Calculated properties

At the GGA-PBEsol level, the band of the bend of CH bonded to two C (mixed with the C-C stretch of CH bonded to two C; the highest in wavenumber of 8 such; one mode per cell) at the reacting site after the step O-H* + SiPh(OMe)3 → O-SiPh(OMe)2* + MeOH on SiO2(101) (α-cristobalite, 4.9 single silanols/nm²) (1.6 nm² per periodic cell) (remark: not checked against measurements; another conformer than in r2SCAN+rVV10; the product may have lower forms; rough, from few k-points) shows an infrared band strength per cell, summed over the two in-plane axes of 7.9 km/mol. According to harmonic transition-state theory on rev-vdW-DF2, the reaction Al(EtCp)(CH3)2* → Al(EtCp)(CH3)* + CH3* on Al/Ru-terminated RuAl(110) (remark: this method missed its lab check on barriers) has a log10 of the reactive uptake coefficient per gas-surface collision at T = 300 °C of 0.0. At the r²SCAN level, an O atom (bonded to 4 In; 2.96 Å from the defect) at an O vacancy (charge 0; the missing O was bonded to 2 In and 2 Zn; nearest metals In at 1.7 Å, In at 2.0 Å, Zn at 2.1 Å, Zn at 2.5 Å and In at 3.6 Å) in amorphous In-Zn oxide (In:Zn = 1:1) (remark: not checked against measurements; a learned potential made the glass; with the core hole its sign may differ) shows an O 1s binding energy shift without final-state effects, relative to the O average in the defect-free film of 0.31 eV and an initial-state oxygen 1s core-electron binding energy minus that of the same atom without the defect of 0.00 eV. According to transition-state theory on PBEsol with r2SCAN+rVV10's prefactor, an individual Zn adatom at the Cu(111) B-step with triangular microfacets (remark: the same calculation in r2SCAN+rVV10 missed its lab check on barriers; the prefactor is assumed, and may be tenfold off) has an interlayer mass-transport rate per path, exchange mechanism, downward, at 25 °C of 3.6e+08 s⁻¹, an interlayer mass-transport rate per path, exchange mechanism, downward, at 100 °C of 1.9e+09 s⁻¹, an interlayer mass-transport rate per path, exchange mechanism, downward, at 250 °C of 1.3e+10 s⁻¹ and an interlayer mass-transport rate per path, exchange mechanism, downward, at 400 °C of 3.8e+10 s⁻¹. According to PBEsol ΔSCF on HSE06 geometries, a Ge atom (bonded to 1 Si at 2.42 Å and 2 Ge at 2.48 to 2.53 Å; 2.0 Å from the defect's centre; 1.8 Å into the Si0.5Ge0.5 from the interface) at a Si vacancy (charge -2; 0.7 Å into the Si0.5Ge0.5 from the interface) in a stack of pseudomorphic Si0.5Ge0.5 on Si(001) (remark: atoms' shifts narrowly missed their lab check; one small model of the interface) has a final-state contribution to the Ge 2p binding-energy shift relative to the mean line inside defect-free Si0.5Ge0.5 of -0.10 eV. According to RPBE//r2SCAN+rVV10, the reaction Ni* + 2 Cl* + 2 Hacnac(g) → Ni vacancy + Ni(acnac)2(g) + 2 HCl(g) (acnac = 4-iminopent-2-en-2-olate) at a top Ni atom (originally bonded to 5 Cl) on NiCl2(10-14) facet (1.44 nm² slab cell) (remark: r2SCAN+rVV10 missed its lab check on which materials etch) has an overall reaction energy per removed atom of 0.81 eV. According to r2SCAN+rVV10, one N2 molecule in Y2O3 in non-crystalline form (guest stationary in the most stable position of one cell, its centre 1.99 Å from the nearest atom of the empty glass, nearest guest–host pair N–Y at 2.56 Å) (remark: a learned potential made the glass; bonds of the glass change) has a highest harmonic frequency of the guest (host atoms fixed) of 2400 1/cm, a 2nd highest harmonic frequency of the guest (host atoms fixed) of 290 1/cm, a harmonic vibrational frequency of the guest's 3rd highest mode with the glass atoms frozen of 260 1/cm, a harmonic wavenumber ν̃ of the 4th highest guest mode in a rigid glass matrix of 220 1/cm, a harmonic wavenumber ν̃ of the 5th highest guest mode in a rigid glass matrix of 180 1/cm and a harmonic wavenumber ν̃ of the 6th highest guest mode in a rigid glass matrix of 150 1/cm. According to r2SCAN+rVV10, initially bare GaN(10-10), after replacing 4.1 N per nm² by 3 F each (0.99 nm² cell) has an average Bader atomic charge before the modification, for lifted surface Ga bonded to 3 of the added F of 1.55 e and a mean Bader charge after the modification, lifted surface Ga bonded to 3 F of the added atoms of 2.01 e. At the r²SCAN level, interstitial He in WSi2 (I4/mmm) (under 1 bar of He, if no compound forms) (remark: not checked against measurements) shows a common logarithm of the equilibrium He-to-host atom ratio in solid solution at 100 °C of -86.8, a common logarithm of the equilibrium He-to-host atom ratio in solid solution at 400 °C of -51.1 and a common logarithm of the equilibrium He-to-host atom ratio in solid solution at 800 °C of -34.6. At the HSE06 on r2SCAN geometries level, an O atom (bonded to 2 In and 1 Ga; 3.30 Å from the defect) at an O vacancy (charge +2; the missing O was bonded to 1 In and 2 Ga; nearest metals Ga at 1.8 Å, In at 1.9 Å, Ga at 2.9 Å, Ga at 3.2 Å and In at 3.7 Å) in amorphous InGaO_x (In/Ga = 1/1) (remark: such values missed their lab check; a learned potential made the glass) shows a ¹⁷O quadrupolar coupling constant C_Q of 6.05 MHz. At the r2SCAN+rVV10 level, Mg- and W-codoped o-HfO2 (Pca2₁), Mg at 3.12% and W at 3.12% of the cation sublattice (stress-free cell, one SQS of composition Hf30MgWO64, uniform +P to -P reversal, polar ↔ spacer layers) shows an average anion displacement relative to the cations of 0.562 Å and an average dynamical charge per anion along the switching path of -1.96 e. At the r²SCAN level, an In atom (with a share of the trapped electrons; neighbours O at 2.12, 2.14 and 2.16 Å; nearest metal Ga at 2.74 Å; 1.78 Å from the defect) at an O vacancy (charge 0; the missing O was bonded to 2 In and 1 Ga; nearest metals In at 1.8 Å, Ga at 1.8 Å, In at 2.5 Å, Ga at 3.6 Å and Ga at 3.6 Å) in amorphous InGaO_x (In/Ga = 1/2) (remark: not checked against measurements; a learned potential made the glass; with the core hole its sign may differ) shows an In 1s binding energy shift without final-state effects, relative to the In average in the defect-free film of 0.51 eV and an initial-state indium 1s core-electron binding energy minus that of the same atom without the defect of 0.38 eV. According to PBEsol ΔSCF on r2SCAN+rVV10 geometries, a C atom (in C5H7O2; bonded to 3 H and C; one of 2 alike) of reacted acetylacetone (enol) (split into C5H7O2 (on Hf) and H (on O)) on bare amorphous HfO2 (coverage 0.84 per nm²) (remark: not checked against measurements; one small patch, and a learned potential made the glass; other products may be lower) has a carbon 1s core-level shift relative to C bonded to 3 H and C in acetylacetone vapour, averaged over 2 such atoms of -0.09 eV. At the r²SCAN level, a Ti-for-Al substitution neighboring a Mg-for-Al substitution in wurtzite AlN (P6_3mc) (energetically preferred configuration in each charge state) (remark: not checked against measurements) shows a defect relaxation volume in charge state -1 at EF = E_VBM of 9.4 Å³, an Ω_rel for q = -1 with EF at the conduction-band minimum of 2.7 Å³, a change in formation energy per unit tensile biaxial strain in the (001) plane for charge state -1 with the Fermi level at the valence band maximum of -368 meV/%, a minimum ∂E_form/∂ε over orientations, uniaxial tension along [100] with lateral relaxation, charge state -1, Fermi level at Ev of -134 meV/% and a formation energy change per unit tensile strain under [100] uniaxial stress, highest value over orientations, q = -1, EF at the valence band maximum of -126 meV/%. At the level of a mean-field microkinetic model on RPBE//rev-vdW-DF2 (worse than guessing on published processes), the W(CO)6/H2O thermal ALD process for W on W(110) (doses: 10 Pa for 2 s then 100 Pa for 10 s, with 5 s purges) (remark: this model missed its lab check; the model has no sink for the precursor's carbon, so any that stays limits growth; saturation is unsure, as dense layers rebuild the surface; no growth of W, with solid W17O47 favoured; that may be false, as this functional puts deposition too far uphill) shows a net GPC (W, 300 °C) of 0.00 atoms/nm² and a net GPC (W, 400 °C) of 0.00 atoms/nm². According to ωB97X-D3(BJ), the gas-phase abstraction Ir(acac)(cod) + CH3 → Ir(cyclo[CH2CH2CHCHCH2CHCHCH])(acac) + CH4 (acac: acetylacetonate, cod: 1,5-cyclooctadiene) has a distance between the C and H atoms of the reacting bond in the first reactant of 1.10 Å, a BO_Mayer(C–H) of the reacting bond in reactant 1 of 0.94, a q_Hirshfeld(Ir) in the first reactant of 0.20 e and a q_Hirshfeld(C) at the reaction site in the first reactant of -0.07 e. At the r²SCAN level, a Zn atom (neighbours O at 1.94, 2.02 and 2.03 Å; H at 1.64 Å; nearest metal Zn at 2.62 Å; 1.64 Å from the defect) at an O vacancy with one H 3.9 Å away (charge -1; as H on metal; the missing O was bonded to 1 In and 3 Zn; the metals nearest to the vacant site are In at 1.7 Å, Zn at 1.8 Å, In at 2.4 Å, In at 2.5 Å and Zn at 3.2 Å) in amorphous In-Zn oxide (In:Zn = 1:2) (remark: such values missed their lab check; a learned potential made the glass; it may ionize in a larger cell; metals trap two of the electrons, and in HSE06 such forms are almost never as stable as charge +1; includes a lasting rearrangement of the glass) shows a ⁶⁷Zn quadrupole coupling C_Q (eQV_zz/h) of -16.7 MHz and an electric field gradient asymmetry parameter of 0.87. According to LDA, layered hexagonal (held flat) GaN with Zn on 8.33% of the cation sites and Si on 8.33% of the cation sites (clamped to the wurtzite phase's (0001) plane at -2% biaxial strain, one quasi-random Ga40Zn4Si4N48 cell) (remark: not checked against measurements) has an a-axis lattice parameter of 3.075 Å and a lattice parameter c of 5.309 Å. At the r²SCAN level, decohesion at a (10-10) layer of interstitial hydrogen atoms in hexagonal Si3N4 (P6_3/m) (beta-Si3N4 lattice, H sheet density of 4.53 per nm², i.e. 1 per 2D primitive cell, cell with no net charge, parted where the atomic layers are 1.24 Å apart, both halves ending in Si) (remark: the guest affects this cut only indirectly; on a k-mesh that may miss the band edges) shows a computed Eg with the two halves rigidly pulled apart by 0.25 Å of 2.22 eV, a computed Eg with the two halves rigidly pulled apart by 0.45 Å of 1.76 eV, a computed Eg with the two halves rigidly pulled apart by 0.65 Å of 1.37 eV and a computed Eg with the two halves rigidly pulled apart by 0.9 Å of 0.85 eV. According to r²SCAN, a Si-for-In substitution neighboring a Si-for-In substitution in bixbyite In2O3 (charge +2, C1 symmetry, local vibrational mode: the 8th highest of 8 found about its light atoms, mainly a stretch of O-Si) (remark: further local modes may be missing) has a squared amplitude of the normalised mass-weighted eigenvector on one O atom at a distance of 1.71 Å from the defect Si of 0.32, a fractional contribution to the mode kinetic energy from an O atom in the neighbourhood of the defect of 0.20, a fraction of the mode's kinetic energy on the defect Si atom that is farther from its nearest O of 0.20, a squared amplitude of the normalised mass-weighted eigenvector on one O atom at a distance of 1.67 Å from the defect Si of 0.08, a squared amplitude of the normalised mass-weighted eigenvector on one O atom at a distance of 1.68 Å from the defect Si of 0.02 and a squared amplitude of the normalised mass-weighted eigenvector on one O atom at a distance of 1.70 Å from the defect Si of 0.02. According to PBEsol on HSE06 geometries, Al on Ge's site next to N on O's site in alpha-quartz GeO2 (P3121) (charge +1, spin 1/2, about C1 symmetry, nucleus: Al with 3 O at 1.68 to 1.89 Å and 1 N at 1.94 Å, part of the defect, 1.94 Å from the atom with the most spin) has a quadrupole coupling constant CQ(²⁷Al) of -18.0 MHz and a N↑ − N↓ in the atom's Voronoi cell of 0.001 electrons. At the collision-limit rate theory on ωB97M-V//ωB97X-D3(BJ) level, the gas-phase protolysis Cu(dmap)2 + H2O2 → Cu(dmap)(OOH) + Hdmap (Hdmap: 1-dimethylamino-2-propanol, dmap: 1-dimethylamino-2-propoxide) (remark: this method missed its lab check on rates; no saddle was found, and the real rate may be far lower) shows a base-10 logarithm of an upper bound on the probability of reaction per collision (100 °C, high-pressure limit) of -6.9, a base-10 logarithm of an upper bound on the probability of reaction per collision (200 °C, high-pressure limit) of -5.0, a base-10 logarithm of an upper bound on the probability of reaction per collision (300 °C, high-pressure limit) of -3.7 and a base-10 logarithm of an upper bound on the probability of reaction per collision (400 °C, high-pressure limit) of -2.8. At the r2SCAN+rVV10 level, a short-circuited TiN(111)/Hf0.5Zr0.5O2(001)/TiN(111) capacitor with a polar Pca2_1 film and Ti-terminated electrodes (8-cation-plane film, ordered alloy, TiN (rock salt) strained in-plane to the film, abrupt interfaces, single domain, P referenced to cubic fluorite, Al replacing the metal in the electrode's interfacial plane at the top interface, P pointing away from the top interface) (remark: not checked against measurements; the film became distorted at an interface) shows an out-of-plane zero-field polarization of the structure at the film center, relative to cubic fluorite of 51.5 μC/cm², a D (mid-film) of 50.4 μC/cm², an out-of-plane strain at the film centre with respect to bulk constrained to the same in-plane lattice of 0.2 % and a mean cation–anion relative polar displacement along the plane normal in the bulk of 0.29 Å. At the optB88-vdW//rev-vdW-DF2 level, the reaction AlCpI* → AlI* + (Cp)* on Al-terminated NiAl(100) (remark: the same calculation in rev-vdW-DF2 missed its lab check; an adsorbate's ring lies on the surface, and has nearly left its metal; the barrier may be far too high, as the path may not begin at the reactant's lowest pose; further bonds break past the saddle) shows an activation energy (Ea) relative to the adsorbed reactant state of 0.54 eV.